Within DFT-PBE, Na2InCrO4 (space group C2/m) (+0.75% biaxial strain in the (001) plane) is found to have a longest distance from Cr to its first shell of neighbours of 2.080 Å and a strain normal to the (001) plane of -0.401 %.
Hg3Cd3STe5 (space group Pmmm, #47) was studied in DFT-r2SCAN, where its volume equals 27 Å³ per atom.